formula	space group	functional	remark	alloy formation enthalpy from the Fm-3m parent compounds Rb3CrF6 and Cs3CrF6 [meV per atom]
cesium rubidium chromium fluoride Cs2RbCrF6	Fm-3m	PET-OMat-S (machine-learned potential)	doubtful: the cell and its end members may not have kept one structure	-26.45
cesium rubidium chromium fluoride CsRb2CrF6	Fm-3m	r²SCAN	doubtful: the cell and its end members may not have kept one structure	50.39